Calculations on a surface Si atom (bonded to 2 Si and Ge, and to Cl of the adsorbate; 0.7 Å below the adsorbate-free surface's top heavy atom) beside intact adsorbed ZrCl4 on adsorbate-free (100) surface of Si₀.₅Ge₀.₅ with p(2×2)-ordered tilted dimers (adsorption density 0.82 nm⁻²) with r2SCAN+rVV10 (remark: one random arrangement of the alloy) yield a min. Si-Si bond distance of 2.34 Å, a Si-Si bond length (max) of 2.35 Å, a r(Si-Ge) of 2.47 Å and a substrate–adsorbate bond distance d(Si–Cl) of 2.26 Å.